Calculated properties

rev-vdW-DF2 gives atomic H adsorbed on Ru(10-15) precovered with 1.2 dmpd per nm² (1.69 nm² cell, dmpd: 2,4-dimethylpentadienyl) (remark: this method missed its lab check on clean surfaces; the clean surface's cell may differ in width) a change in adsorption energy from the clean surface (positive if weaker) of 0.00 eV.
HSE06 gives Mg on Ge's site in diamond-cubic Ge [Fd-3m] (at the measured lattice, charge -1, spin 1/2, about Cs symmetry, nucleus: Ge with 4 Ge at 2.45 Å, 3.89 Å from the atom with the most spin) (remark: not fully relaxed; probably depends on the cell's size; sensitive to the k-mesh) a net spin on the atom (in its Voronoi cell) of 0.029 electrons, a net s spin on the atom (in its PAW sphere) of 0.001 electrons, a net p spin on the atom (in its PAW sphere) of 0.018 electrons and a net d spin on the atom (in its PAW sphere) of 0.001 electrons.
PBEsol on HSE06 geometries predicts that a zirconium–vacancy defect pair (Zr_{Al}–V_{Al}) in AlN (aluminum nitride) (charge -1, spin 1/2, about C1 symmetry, nucleus: Al with 4 N at 1.87 to 1.89 Å, 1.87 Å from the atom with the most spin) (remark: the isotropic part lacks core polarization) has an isotropic ²⁷Al hyperfine coupling a of -21.5 MHz and an axial ²⁷Al hyperfine coupling b (A∥ = a + 2b) of 1.16 MHz.
BEEF-vdW on rescaled rev-vdW-DF2 geometries gives H migration toward the surface in the N-terminated ε-phase TaN(10-11) slab (the most weakly bound atom of an adsorbed layer of 9.5 H atoms/nm² (8 per cell), with the others left on the surface, from its most stable site 2.15 to 4.3 Å deep to that up to 2.15 Å deep) (remark: not checked against measurements) an overall barrier (without zero-point energy) of 2.14 eV.
HSE06 + one-dimensional multiphonon theory gives a molybdenum atom occupying a tin lattice site (Mo_{Sn}) in rutile O2Sn (net spin 1 μB at charge +1 and 2 μB at charge 0) (remark: other routes probably dominate; such values missed their lab check badly, and real capture can be far faster) a direct multiphonon capture cross-section at 300 K (electron capture at charge +1) of 5.8e-22 cm², a direct multiphonon capture cross-section at 150 K (electron capture at charge +1) of 5.6e-22 cm², a direct multiphonon capture cross-section at 450 K (electron capture at charge +1) of 7.6e-22 cm², a direct multiphonon capture coefficient at 300 K (electron capture at charge +1) of 1.4e-14 cm³/s and an activation energy of the capture cross-section near 300 K (electron capture at charge +1) of 0.02 eV.
RPBE//r2SCAN+rVV10 predicts that the reaction OH* → O* + H* (ligand's decomposition on a metal; following H2O → OH* + H) on bare Al(111) facet (1.10 nm² cell) (remark: not checked against measurements) has a reaction energy of -0.37 eV and a reaction energy (to the product, at the best site found) of -0.72 eV.
ωB97X-D3(BJ) predicts that the gas-phase protolysis RuCp2 + HBr → RuCpBr + CpH has a reaction entropy at 298 K and 1 bar of 80.0 J/(mol K) and a zero-point contribution to the reaction enthalpy of 6.4 kJ/mol.
rev-vdW-DF2//r2SCAN+rVV10 gives the reaction H2Se(g) → SeH* + H* (dissociative adsorption; SeH goes to the Ga atom and H to the As atom) at two bonded surface atoms (bare Ga and bare As) on unpassivated clean GaAs(110) surface (1.35 nm² cell) (remark: r2SCAN+rVV10 missed its lab check on barriers) an activation barrier (from the adsorbed state) of 0.77 eV, a transition-state energy (relative to the separated reactants) of 0.00 eV and a reverse barrier of 0.95 eV.
harmonic transition-state theory on optB88-vdW//rev-vdW-DF2 gives the reaction IrCl(CO)3* → IrCl(CO)2* + CO* on Ir(111) precovered with 7.8 Si per nm² (1.03 nm² cell) (remark: the same calculation in rev-vdW-DF2 missed its lab check on clean surfaces' barriers; the barrier may be far too high, as the path may not begin at the reactant's lowest pose; only an estimate, as no saddle converged; may be too fast, as any rise to the separated fragments isn't counted) a log10 of the reaction probability per collision from the gas (300 °C) of 0.0.
r2SCAN+rVV10 predicts that Fe/Hf(0001) (single adatom, B step, triangular microfacet) (remark: this method missed its lab check on barriers; the adatom is metastable, as it's lower once it enters or rearranges the surface; the program warned about an electronic state; functionals disagree on its spin; the slab's magnetism may be an artefact) has a barrier for descending the step by exchange, from its upper edge of 0.349 eV and a Ehrlich-Schwoebel barrier by exchange (descent saddle less terrace saddle) of 0.304 eV.
r2SCAN molecular dynamics gives one impact of a neutral 25 eV Ar atom on reconstructed bare monoclinic HfO2(001) (incident along the normal, on a line that passes 1.65 Å from O 0.1 Å below the top and 1.17 Å from O 1.7 Å below the top, slab at 0 K) (remark: not checked against measurements; one trajectory, not a mean) a number of the slab's bonds left broken of 0.00.
r²SCAN predicts that an O atom (bonded to 4 In; 3.95 Å from the defect) at interstitial H (charge -1; as a hydroxyl; nearest metals Ga at 2.3 Å, Zn at 2.5 Å, In at 2.6 Å, Ga at 3.1 Å and In at 3.1 Å) in a-InGaZnO (In:Ga:Zn = 2:3:1) (remark: such values missed their lab check; a learned potential made the glass; metals trap two of the electrons, and in HSE06 such forms are almost never as stable as charge +1; includes a lasting rearrangement of the glass; the sign means little, as η is near 1) has a quadrupole coupling C_Q of ¹⁷O of 3.38 MHz and a field-gradient asymmetry η of 0.92.
ωB97X-D3(BJ) gives the gas-phase ligand exchange Ni(CH2CHCH2)Cp + Al(C2H5)3 → Ni(C2H5)Cp + Al(CH2CHCH2)(C2H5)2 a Ni-C distance (new bond in the first product) of 1.87 Å, a Ni-C Mayer bond order (new bond in the first product) of 0.89, a Hirshfeld charge on the Ni in the first product of 0.09 e, a Al-C distance (new bond in the second product) of 2.00 Å, a Al-C Mayer bond order (new bond in the second product) of 1.52 and a Hirshfeld charge on the Al in the second product of 0.48 e.
r2SCAN ΔSCF on HSE06 geometries gives an N atom (bonded to 3 Ga at 1.83 to 1.84 Å; 2.1 Å from the defect's centre; 4.2 Å into the GaN from the interface at the Ga face (0001) of GaN) at a Ga vacancy (charge -3; 3.4 Å into the GaN from the interface at the Ga face (0001) of GaN) in a stack of Al2O3 film on the GaN(0001) substrate (remark: atoms' shifts narrowly missed their lab check; one small model of the interface; the glass has partly ordered; includes a wider rearrangement of the stack) a core-level N 1s binding-energy shift (relative to the mean line inside the GaN without the defect) of -2.42 eV.
r2SCAN ΔSCF on r2SCAN+rVV10 geometries predicts that an F atom (bonded to Ti of the surface) of the adsorbed product of the step WF6 → WF5* + F* on clean TiN(100) slab (coverage 0.86 per nm²) (remark: its lab check passed, but had no case like this; the program warned about the relaxation's electronic state; the product may have lower forms) has a core-level F 1s binding energy (from the Fermi level, calibrated to one measured line) of 683.91 eV.
r²SCAN predicts that the bound B–vacancy pair, with the vacancy on the Al site, in Ta2AlC (tantalum aluminum carbide) [P63/mmc] (B next to 4 Al and 6 Ta, including the vacancy's formation, B taken from B2H6 with release of H2, removed Al referred to the pure element) (remark: not checked against measurements) has a solution energy (without zero-point energy) of 2.71 eV and a solution energy (with zero-point energy) of 2.32 eV.
r²SCAN gives an O atom (bonded to 3 In; 3.06 Å from the defect) at interstitial H (charge -1; as a hydroxyl; nearest metals In at 2.7 Å, In at 2.8 Å, In at 2.8 Å, In at 3.0 Å and In at 3.0 Å) in a-InGaZnO (In:Ga:Zn = 10:1:1) (remark: such values missed their lab check; a learned potential made the glass; metals trap two of the electrons, and in HSE06 such forms are almost never as stable as charge +1; includes a lasting rearrangement of the glass) a quadrupole coupling C_Q of ¹⁷O of 4.86 MHz and a field-gradient asymmetry η of 0.02.
HSE06 on r2SCAN+rVV10 geometries gives a parallel bilayer of Sb2Te3 in AbCaB CaBcA stacking (sites lettered from the bottom, anions in capitals) (remark: not checked against measurements) a calculated band gap of 0.75 eV.
HSE06 ΔSCF on r2SCAN geometries gives a Zn atom (with a share of the trapped electrons; neighbours O at 1.96, 1.96 and 1.97 Å; H at 1.61 Å; nearest metal Zn at 2.83 Å; 1.61 Å from the defect) at an O vacancy holding one H (charge -1; as H on metal; the missing O was bonded to 2 In and 2 Zn; nearest metals Zn at 1.5 Å, In at 1.7 Å, Zn at 2.1 Å, In at 2.5 Å and In at 3.5 Å) in a-InGaZnO (In:Ga:Zn = 2:1:3) (remark: not checked against measurements; a learned potential made the glass; it may ionize in a larger cell; metals trap two of the electrons, and in HSE06 such forms are almost never as stable as charge +1; without the cell's charged background, about 0.2 eV higher per unit of positive charge) a core-level Zn 2p binding-energy shift (relative to its element's mean in the defect-free film) of -0.40 eV.
r2SCAN+rVV10 gives the etch step (*Si)2(*SiBr)SiBr + F(g) → (*Si)2SiBrF + *SiBr• (F• breaking the Si-Si dimer bond) on (2×1) Si(100) with Br on every dimer atom, one each (1.18 nm² cell) a zero-point correction to the adsorption energy before reaction of 0.02 eV.
r2SCAN+rVV10 predicts that wurtzite GaN co-doped with Mg (16.7% of cation sites) and Hf (16.7% of cation sites) ((0001) film at 0% biaxial strain, one quasi-random Ga32Mg8Hf8N48 cell) has a density of 6.460 g/cm³, an effective polar phonon frequency (perpendicular to c) of 532 cm-1 and an effective polar phonon frequency (along c) of 472 cm-1.
r2SCAN+rVV10 predicts that P21/c-phase HfO2 with 12.5% of the cation sites taken by V and 6.25% of the anion sites taken by N (stress-free, one quasi-random Hf28V4O60N4 cell) has a mean Bader charge of Hf of 2.72 e.
TASK predicts that interstitial H near the interface of SiO2 on relaxed Si0.75Ge0.25(001) (5.8 Å into the amorphous SiO2 from interface 2, bonded to 1 O at charge +1, bonded to 1 Si at charge -1) (remark: one site in one model; its depth differs with its charge; the same calculation in HSE06 missed its lab check) has an effective correlation energy U (charge 0) of -1.19 eV.
r2SCAN+rVV10 on rev-vdW-DF2 geometries predicts that an ordered monolayer of the amine C8H19N (R-NH2 → RNH2*, R = octyl) on bare (111)-oriented silver surface (4.63 molecules per nm², 1 per cell) (remark: this kind of calculation missed its lab check; such changes were mostly too negative) has a change in work function on coating of -2.46 eV.
r2SCAN+rVV10 on rev-vdW-DF2 geometries gives an ordered monolayer of the thiol C11H24S (R-SH → RS* + ½ H2, R = undecyl) on bare (111)-oriented rhodium surface (4.6 molecules per nm², 2 per cell) (remark: this kind of calculation missed its lab check; such changes were mostly too negative) a change in work function on coating of -1.67 eV.
PBE0-D3(BJ)//ωB97X-D3(BJ) gives the gas-phase dissociation TeMe(NiPr2) → Te(NiPr2) + CH3 (remark: not checked against measurements) a bond dissociation energy at 0 K of 2.00 eV.
ωB97M-V/C-PCM//B3LYP-D4 predicts that the aqueous cleavage of the Si-As bond of SiH2(OH)-AsH2 (a cluster model of arsenic-doped silicon) by HF2⁻ with NH4⁺ (3 further explicit waters, etchant at 1 mol/L, its parts already together, associative path) (remark: this method missed its lab check; the change with temperature is unreliable) has a log10 of the Eyring rate per bond in s⁻¹ (80 °C, 1 mol/L of preassociated etchant) of 4.1.
HISS predicts that carbon on the nitrogen site near the interface of Si3N4 on polar-face GaN (1.4 Å into the GaN from interface 1, the Ga face, (0001), of GaN against Si3N4) (remark: one site in one model; the same calculation in HSE06 missed its lab check) has a transition level above valence band of GaN (+1/0) of 0.62 eV and a transition level above valence band of GaN (0/-1) of 1.39 eV.
PBEsol on HSE06 geometries predicts that a ruthenium atom occupying a titanium lattice site (Ru_{Ti}) in rutile O2Ti [P42/mnm] (charge -1, spin 1/2, about D2h symmetry, nucleus: O with 2 Ti at 1.93 to 1.94 Å and 1 Ru at 2.00 Å, 2.0 Å from the atom with the most spin, mean of 2 alike) has an isotropic ¹⁷O hyperfine coupling a of 1.93 MHz, an axial ¹⁷O hyperfine coupling b (A∥ = a + 2b) of -6.94 MHz, a quadrupole coupling eQVzz/h of ¹⁷O of -2.90 MHz and a net spin on the atom (in its Voronoi cell) of 0.052 electrons.
r²SCAN gives an O atom (bonded to 3 In and 1 Zn; 2.89 Å from the defect) at interstitial H (charge -1; as H on metal; nearest metals In at 1.9 Å, In at 2.1 Å, Zn at 2.7 Å, Zn at 2.9 Å and In at 3.1 Å) in amorphous In-Ga-Zn oxide (In:Ga:Zn = 5:1:6) (remark: not checked against measurements; a learned potential made the glass; usually not the lowest form at this charge; without the cell's charged background, about 0.2 eV higher per unit of positive charge; with the core hole its sign may differ) an initial-state O 1s binding-energy shift (relative to its element's mean in the defect-free film) of 0.16 eV and an initial-state O 1s binding-energy shift (relative to the same atom without the defect) of 0.09 eV.
HSE06 on r2SCAN geometries predicts that the O primary knock-on atom (PKA) in InGaZnO4 (indium gallium zinc oxide) (layered, Ga/Zn-ordered structure, axes b < a < c, bonded to 2 Ga and 2 Zn, 182-atom cell at 0 K, kicked along [0.54 1 0.46], 52° from pointing at a bonded neighbour, on a line that passes 1.1 Å from the In atom 4.6 Å ahead, one trajectory after a recoil of 14.3 eV) (remark: not checked against measurements; may be off, as a trajectory didn't conserve energy well; may depend on the k-points and the cell's size) has a potential energy over the perfect crystal's (at the trajectory's highest frame) of 11.76 eV.
CCSD(T)//ωB97X-D3(BJ) gives the gas-phase dissociative ionization e⁻ + AcOtBu → CH3C(O)OC(CH3)2 + CH3⁺ + 2 e⁻ (parent molecule: tert-butyl acetate) a thermochemical threshold energy at 0 K of 13.58 eV.